Calculated properties

formula & case & method & remark & result \\
\hline
antipolar orthorhombic (Pbca) ZrO$_2$ co-doped with 12.5 cat.% Y and 12.5 cat.% Ta & fully relaxed Zr$_{24}$Y$_4$Ta$_4$O$_{64}$ supercell, one special quasi-random structure & r2SCAN+rVV10 & - & CN_eff(Y) 6.8; mean bond distance of Y to its bonded neighbours 2.261 Å; CN_eff(Zr) 6.8; mean bond distance of Zr to its bonded neighbours 2.150 Å; CN_eff(Ta) 6.7; mean bond distance of Ta to its bonded neighbours 2.048 Å \\
oxygen vacancy (V_O) in amorphous indium zinc oxide with In:Zn = 1:3 & simulation cell of 153 atoms, sample ID 2, Fermi level at the conduction band bottom, energies vs. ½O$_2$ & r²SCAN & a learned potential made the glass; not checked against measurements & E$_f$ + E$_m$ (lowest formation energy, long-range migration barrier), q = +2 2.92 eV \\
O-O dimer formed by self-trapped holes (peroxide, defect charge +2) in an amorphous oxide with cation ratio In:Ga:Zn = 1:1:2 & localized within a few Å of an O site at the valence band maximum, originally coordinated by two Zn (1.82, 1.91 Å) and one In (2.14 Å) & r²SCAN & a learned potential made the glass; not checked against measurements, and a related check on crystals missed; one site in one model; the holes would rather be in the valence band & E$_c$ − ε(0/+2) 1.58 eV; ε(0/+2) − E$_v$ -0.25 eV \\
pristine W(110) & reaction C6H18NSi2* + H2O → SiMe3(NHSiMe3) + OH* at a full inhibitor layer of hexamethyldisilazane (bound by SiMe3(NHSiMe3) → Si2C6H18N* + ½ H2; 2.0 per nm²), 1.48 nm² surface unit cell, gas-phase pressure of 10 Pa & transition-state theory on r2SCAN+rVV10 & this method missed its lab check on layers' densities and losses; a higher saddle may lie on the way; includes a rearrangement of the surface; some of the layer's molecules broke further as it was packed & activation energy for reaction out of the adsorbed state from the Arrhenius equation at 250 °C 0.96 eV; log10 of the prefactor of the reaction from the adsorbed state in s⁻¹ at 250 °C 15.4; log10 k$_{fwd}$ (k$_{fwd}$ in s⁻¹, adsorbed reactant) at 250 °C 6.1 \\